{"formula": "cubic Ni3Cr3C", "sg": "#227", "case": "(111) slab", "xc": "r²SCAN", "surface formation energy [J/m²]": 2.26}
{"formula": "monoclinic TiHfSbSe6", "sg": "#11", "xc": "r2SCAN+rVV10", "net spin moment [μB per atom]": 0.00}
{"formula": "FeNb5O14", "sg": "C2/m", "xc": "r²SCAN", "formation energy from the elements [eV/atom]": -2.73}
{"formula": "triclinic NbMg", "sg": "#2", "xc": "r²SCAN", "formation energy from the elements [eV/atom]": 0.03}